DFT results

Calculations on the (10-10) surface of rhodium nickel telluride RhNi2Te6 in #162 (11.6 Å film) with PBEsol yield a N(E) within ~0.2 eV of EF of 0.576 states/eV per atom.

Calculations on a (001) film of MgY2Se3 (about 9 Å thick (on the ordered crystal's own axes), with Sc for the outermost Y) with PBEsol+U yield a N(E) within ~0.2 eV of EF of 0.637 states/eV per atom.

Calculations on the (10-10) surface of SrIrZn2 in P63/mmc (7.4 Å film) with HSE06 (remark: doubtful) yield a N(E) within ~0.2 eV of EF of 0.265 states/eV per atom.

With r2SCAN, we obtain for the (110) surface of Nb3W2Mo intermetallic in #99 (9.0 Å film) a N(E) within ~0.2 eV of EF of 0.828 states/eV per atom.

Calculations on a 2D sheet of silver technetium bromide Ag2TcBr6 in #148 (1 layer) with optB88-vdW yield a N(E) within ~0.2 eV of EF of 1.299 states/eV per atom.

Calculations on the (010) surface of Pd5CuGa6 intermetallic in #65 (19.5 Å film) with r2SCAN yield a N(E) within ~0.2 eV of EF of 0.309 states/eV per atom.

With HSE06, we obtain for the (100) surface of Ge1 La1 Mn2 Si1 in #107 (8.0 Å film) a N(E) within ~0.2 eV of EF of 0.381 states/eV per atom, a spin polarisation near the Fermi level of 6.02 % and a maximum site-projected spin moment of 3.756 Bohr magnetons.

With HSEsol, we obtain for the (110) surface of C1 Hf2 N4 Ti3 in #107 (4.4 Å film) (remark: doubtful) a N(E) within ~0.2 eV of EF of 0.295 states/eV per atom.

Calculations on the (101) surface of W5RuPt4 intermetallic in #123 (10.8 Å film) with PBEsol yield a N(E) within ~0.2 eV of EF of 0.938 states/eV per atom.

With HISS, we obtain for the (10-10) surface of PtAs in P63/mmc (6.7 Å film) a N(E) within ~0.2 eV of EF of 0.529 states/eV per atom.

With BEEF-vdW, we obtain for the (10-11) surface of Co3Ga2Al2 in R-3m (10.2 Å film) a N(E) within ~0.2 eV of EF of 0.601 states/eV per atom, a spin polarisation near the Fermi level of -6.16 % and a maximum site-projected spin moment of 0.956 Bohr magnetons.

With HSE06, we obtain for the (010) surface of Sb2 Sc3 Te1 in #12 (12.3 Å film) a N(E) within ~0.2 eV of EF of 0.533 states/eV per atom.